DFT results

Within r2SCAN, monoclinic Sc5CCl8 (C2/m) is found to have a bulk modulus of 37 GPa.